Simulation summary

| Formula | Functional | Remark | Reaction energy of formation from gaseous CH4 and gaseous H2 [eV] |
|---|---|---|---|
| CCHCHCCHCC_ads on ruthenium (10-15) | optB88-vdW//rev-vdW-DF2 | the same calculation in rev-vdW-DF2 missed its lab check | 6.41 |